Computed values

1. Si(SeO3)2 [P42/m], (100) surface: r2SCAN+rVV10 ionisation energy 8.17 eV
2. Ba3MgTe2S3(100) surface [P21, No. 4]: r2SCAN+rVV10 ionisation energy 3.83 eV
3. Li2SiP2 [Fdd2], (010) surface: r2SCAN meta-GGA ionisation energy 4.97 eV
4. IrPSe(100) surface [P213, No. 198]: r2SCAN+rVV10 ionisation energy 5.30 eV
5. ScGaO3(0001) surface [R-3, No. 148]: r2SCAN meta-GGA ionisation energy 7.02 eV
6. Be10O7N2(11-20) surface [R3m, No. 160]: r2SCAN meta-GGA ionisation energy 5.45 eV
7. Ba9Pb16Zr6Ti2O25Se2S14(010) surface [Fmm2, No. 42]: r2SCAN meta-GGA ionisation energy 4.35 eV
8. KFePtO4 [P2/c], (100) surface: r2SCAN+U ionisation energy 2.10 eV
9. Ga6Se5S4(001) surface [Pmmn, No. 59]: r2SCAN+rVV10 ionisation energy 5.25 eV
10. MgNi2V2O8 [Cmce], (130) surface: r2SCAN meta-GGA ionisation energy 6.97 eV
11. Tl3BiF6 [P21/c], (100) surface: r2SCAN meta-GGA ionisation energy 5.90 eV
12. CuAgP4(100) surface [P-1, No. 2]: r2SCAN meta-GGA ionisation energy 4.11 eV
13. CdSe(100) surface [P42/mnm, No. 136]: r2SCAN meta-GGA ionisation energy 6.06 eV [measured: CdSe (wurtzite, P63mc): ionisation energy 6.5 eV]
14. Er2HfS5(001) surface [C2/m, No. 12]: r2SCAN+rVV10 (remark: 4f levels left out) ionisation energy 5.26 eV
15. Ba3Gd4O9(02-27) surface [R32, No. 155]: r2SCAN meta-GGA ionisation energy 3.68 eV
16. CuAsSe [Pnma], (100) surface: r2SCAN meta-GGA ionisation energy 4.46 eV